Calculations on V_O near the a-La2O3/a-HfO2 interface (1.2 Å from interface 1 in a-La2O3, coordinated by 1 Hf and 3 La, EF at the a-La2O3 VBM, chemical potential referenced to O2 molecules) with HSE06 (remark: one site in one model; not checked against measurements) yield a formation energy (charge +1) of 2.92 eV, a formation energy (charge 0) of 6.54 eV, a formation energy (charge -1) of 10.86 eV and a formation energy (charge -2) of 15.42 eV. With RPBE//rev-vdW-DF2, we obtain for Al(iPr-amd)I adsorbed on Al-terminated Ni2Al3(10-11) (iPr-amd: N,N'-diisopropylacetamidinate) (remark: the same calculation in rev-vdW-DF2 missed its lab check; some starts fell apart, so it may be short-lived) a formation energy (against Al(s), CH4(g), NH3(g), HI(g) and H2(g)) of 6.41 eV. With rev-vdW-DF2, we obtain for SiH3SiHSiH3 adsorbed on the PF3-precovered (4.3 nm⁻²), Co/Si-terminated CoSi(100) surface (slab cell with a surface area of 1.17 nm²) (remark: this method missed its lab check on clean surfaces; an adsorbate has partly split) a formation energy (against SiH4(g) and H2(g)) of -0.67 eV and a change in adsorption energy from the clean surface (positive if weaker) of 2.83 eV. With HISS, we obtain for a single aluminum vacancy near the interface of fully strained Al0.25Ga0.75N on (0001)-oriented GaN (4.2 Å into the Al0.25Ga0.75N from interface 1, the Ga face, (0001), of GaN against Al0.25Ga0.75N, at a site bonded to 4 N, Fermi level at the VBM of GaN, against fcc Al) (remark: one site in one model; a hybrid's energy for a metal is a doubtful reference; not checked against measurements) a formation energy (charge 0) of 10.08 eV, a formation energy (charge -1) of 11.80 eV, a formation energy (charge -2) of 14.05 eV and a formation energy (charge -3) of 16.65 eV. Calculations on F on O's site in amorphous Ga2O3 (mean over 9 sites with 2 Ga around the defect's anion, Fermi level at the conduction band minimum, against ½F2 and ½O2) with HSE06 (remark: a learned potential made the glass; not checked against measurements) yield a formation energy (charge +1) of 0.19 eV. Calculations on the SiClI adsorbate on a Sc/Si-terminated ScSi(010) slab (bulk axes c < a < b) with RPBE//rev-vdW-DF2 (remark: the same calculation in rev-vdW-DF2 missed its lab check) yield a formation energy (against HCl(g), SiH4(g), HI(g) and H2(g)) of -2.47 eV. Calculations on SiH2I adsorbed on Ru/Si-terminated CsCl-type RuSi(110) precovered with 12.3 O per nm² (0.97 nm² cell) with RPBE//rev-vdW-DF2 (remark: the same calculation in rev-vdW-DF2 missed its lab check on clean surfaces; the surface itself rearranges; the layer rearranges into a lower form than its reference; an adsorbed state may be short-lived; the layer has a lower arrangement that the search missed; the search may have missed a lower arrangement of the layer; may include a further rebuilding of the surface) yield a formation energy (against SiH4(g), HI(g) and H2(g)) of -0.18 eV and a change in adsorption energy from the clean surface (positive if weaker) of 1.24 eV. Calculations on O interstitial in an amorphous In-Ga mixed oxide (In:Ga = 1:1 by moles of metal) (where, in charge state 0, a peroxide bond joins an O bound to Ga (1.90 Å) and In (2.18, 2.53 Å) with an O bound to In (2.13, 2.43 Å), EF at the conduction band bottom, referenced to half the energy of O2) with r2SCAN (remark: a learned potential made the glass; not checked against measurements, and a related check on crystals missed; one site in one model) yield a formation energy (charge -2) of -1.10 eV. Calculations on H atom adsorbed on Ir(211) at a Si precoverage of 3.7 nm⁻² (slab cell with a surface area of 1.09 nm²) with r2SCAN+rVV10//rev-vdW-DF2 (remark: the same calculation in rev-vdW-DF2 missed its lab check on clean surfaces) yield a formation energy (against H2(g)) of -0.83 eV and a change in adsorption energy from the clean surface (positive if weaker) of 0.09 eV. With HSE06, we obtain for interstitial O near the interface of SiO2 on Si(111) (0.7 Å into the Si from interface 2, bonded to 2 Si at charge 0, bonded to 2 Si at charge -2, Fermi level at the VBM of Si, against O2 molecules) (remark: one site in one model; its rebonding leaves an atom further out short of a bond; its depth differs with its charge; not checked against measurements) a formation energy (charge -1) of 0.08 eV and a formation energy (charge -2) of 1.46 eV. Calculations on Au on Si's site near the interface of pseudomorphic Si0.75Ge0.25 on Si(001) (2.1 Å into the Si0.75Ge0.25 from interface 1, at a site bonded to 4 Si, Fermi level at the VBM of Si0.75Ge0.25, against fcc Au and Si) with HISS (remark: one site in one model; a hybrid's energy for a metal is a doubtful reference; not checked against measurements) yield a formation energy (charge +1) of 2.05 eV, a formation energy (charge 0) of 2.20 eV, a formation energy (charge -1) of 2.69 eV and a formation energy (charge -2) of 3.80 eV. With HISS, we obtain for Si_Al near the a-Al2O3/a-SiO2 interface (4.9 Å into the amorphous Al2O3 from interface 2, at a site bonded to 5 O, Fermi level at the VBM of amorphous Al2O3, against Si and fcc Al) (remark: one site in one model; includes a wider rearrangement of the stack; not converged with the cell's size; a hybrid's energy for a metal is a doubtful reference; not checked against measurements) a formation energy (charge -1) of 9.01 eV.